Crystal, Space group, Theory, Lowest optical phonon frequency at Γ (imaginary shown as negative) [cm-1]
Cd2S2TeZn, P3m1, LDA, 26.98
MoPd4, I4/m, MEAM (force field), 122.7
Bi2NiO6Ru, P4/mmm, MACE-MPA-0 (machine-learned potential), -292.2
C20H20S2, P-1, r2SCAN+D3(BJ), 41.57